First-principles data

With LAK on r2SCAN geometries, we obtain for Tl-substituted SiGe (F-43m, 1.56% Tl occupancy on the Si site, 3.7×10²⁰ cm⁻³) (ordered alloy, periodic array of neutral dopants, at the undoped r2SCAN lattice, no spin-orbit coupling) (remark: not checked against measurements) a free-hole density normalized to the dopant density (p/N_dop) of 1.